Simulation summary

At the HSE06 level, MnFe3PtNi in Pmm2, no. 25 (at 7.5 GPa) shows a calculated bandgap of 0.00 eV.